When TaSr₂O₃N in Immm, orthorhombic is calculated with r2SCAN, the hole mass (along b) is 0.15 m_e, the hole mass (along a) is 1.2 m_e and the hole mass (along c) is 15 m_e.

We ran r2SCAN+U on MgNi₂Se₂O₆Cl₂ in C2/m, monoclinic and found that its hole mass (at 7° from the normal to the ab plane) is 2.4 m_e, its hole mass (along b) is 3.6 m_e and its hole mass (at 7° from a) is 6.8 m_e.

When Mn₁₂Zn₆MgO₂₄ in P1, triclinic is calculated with r2SCAN+U, the hole mass (at 16° from the normal to the ac plane) is 1.1 m_e and the hole mass (at 15° from a) is 9.5 m_e.

We ran r2SCAN on AgGaSe₂O₈ in C2/m, monoclinic and found that its hole mass (along b) is 4.8 m_e, its hole mass (at 6° from [101]) is 4.8 m_e and its hole mass (along [10−1]) is 17 m_e.

We ran r2SCAN on Na₂CaC₂O₆ in R3̄, rhombohedral and found that its hole mass (in the ab plane) is 6.6 m_e and its hole mass (along c) is 9.9 m_e.

When Al₃Ca₂O₆F in P1̄, triclinic is calculated with r2SCAN, the hole mass (at 7° from b) is 9.0 m_e, the hole mass (at 10° from the normal to the ab plane) is 13 m_e and the hole mass (at 12° from a) is 24 m_e.

When FrTaAs₂O₈ in C2/m, monoclinic is calculated with r2SCAN, the hole mass (along b) is 3.2 m_e, the hole mass (at 12° from the normal to the ab plane) is 7.3 m_e and the hole mass (at 12° from a) is 11 m_e.

When MgNi2AsO6 in P1 is calculated with r2SCAN+U, the hole mass (at 13° from c) is 6.2 m_e, the hole mass (at 13° from the normal to the ac plane) is 6.4 m_e and the hole mass (at 2° from a) is 21 m_e.

When In₅MnBr₈ in R3m, rhombohedral is calculated with r2SCAN+U+rVV10, the hole mass (in the ab plane) is 4.9 m_e and the hole mass (along c) is 9.3 m_e.

When RbSrCO₃F in P6̄m2, hexagonal is calculated with r2SCAN, the hole mass (in the ab plane) is 1.5 m_e.

We ran r2SCAN+rVV10 on CsPb3Br7 in C2/m and found that its hole mass (along b) is 0.95 m_e, its hole mass (at 14° from c) is 1.6 m_e and its hole mass (at 14° from the normal to the bc plane) is 2.0 m_e.

When MgCaRaP₂ in Cmc2₁, orthorhombic is calculated with r2SCAN+rVV10, the hole mass (along c) is 0.25 m_e, the hole mass (along a) is 1.5 m_e and the hole mass (along b) is 2.1 m_e.